We ran PBEsol on baddeleyite (ZrO<sub>2</sub>) (+3% [010]/[100] shear strain) and found that its E(ε) − E(0) is 4.284 meV atom⁻¹ and its shear stress is 3.923 GPa.
We ran r2SCAN on Cs6TaNbSe8 [P-43m] (on the lattice of Cs6TaNbPo8) and found that its directionally averaged hole effective mass (harmonic mean) is 2.196 m0 and its median optical excitation energy is 5.530 eV.
We ran PBEsol on KHS [Pmc21] and found that its computed E<sub>gap</sub> is 3.0 eV.
When BaHfAsPO<sub>8</sub> [No. 8] is calculated with r2SCAN (remark: doubtful), the directionally averaged hole effective mass (harmonic mean) is 3.874 m0.